DFT results

hydroxylated α-cristobalite SiO2(101) (4.9 OH/nm², single silanols), etch step (*O)SiF3 + MeOH(g) → *OH + SiF3(OCH3)(g) (MeOH breaking the last Si-O back bond; once the site has reacted with 2 HF), 1.63 nm² cell / r2SCAN+rVV10 (remark: the saddle covers only a later part of the step) / vibrational zero-point correction to ΔE‡ with respect to the pre-reaction adsorption complex -0.08 eV / ΔZPE (separated reactants → TS) -0.03 eV
O-site F dopant in a-InGaZnO4, at an O site originally bonded to Ga at 1.89 Å, Zn at 1.95 Å, In at 2.12 Å, Fermi level at the conduction band minimum, against ½F2 and ½O2 / HISS (remark: a learned potential made the glass; not checked against measurements; one site in one model) / defect formation energy E^f[X^q] for q = +1 -0.57 eV / defect formation energy E^f[X^q] for q = -1 1.80 eV
tetragonal P42/nmc HfO2, clamped to the polar phase's (011) plane at +3% biaxial strain, in its own lowest orientation / LDA (remark: not checked against measurements; the tetragonal cell is distorted, and is tetragonal only on average) / shortest pseudocubic lattice parameter 4.987 Å / second-longest pseudocubic lattice parameter 4.987 Å / longest cell edge in the pseudocubic setting 5.338 Å
Si, defect pair of a substitutional gallium atom and a lattice vacancy (GaSi–VSi), charge -1, spin 1, about C3v symmetry, nucleus: Si with 4 Si at 2.36 to 2.37 Å, 3.98 Å from the atom with the most spin, mean of 3 alike / DD-PBE0 on HSE06 geometries / atomic spin population (Voronoi partitioning) 0.025 electrons
single Co adatom on Mo(110) with 0.25 ML Si substituted into the top layer / transition-state theory on RPBE with r2SCAN+rVV10's prefactor (remark: not checked against measurements; functionals disagree on its spin; the added element's arrangement is assumed; the prefactor is assumed, and may be tenfold off) / site-exchange rate per path with a top-layer atom, 25 °C 73 s⁻¹ / site-exchange rate per path with a top-layer atom, 100 °C 11000 s⁻¹ / site-exchange rate per path with a top-layer atom, 250 °C 3.3e+06 s⁻¹ / site-exchange rate per path with a top-layer atom, 400 °C 8e+07 s⁻¹
surface reaction N(CH3)2* + O* ⟶ CH3NCH2* + OH* on the Ru(0001) slab / RPBE//rev-vdW-DF2 / energy barrier measured from the isolated adsorbed reactants 1.44 eV
D022 Al3Ti, D022 structure / PBEsol + Boltzmann transport (remark: the same calculation in r2SCAN missed its lab check) / EMFP at 295 K, ∥ a (ρλ product / phonon-limited resistivity) 14.7 nm / c-axis electron mean free path at 295 K, ρλ/ρ_ph 14.7 nm / λ_e along a (current-weighted, T = 295 K) 15.9 nm / λ_e along c (current-weighted, T = 295 K) 15.2 nm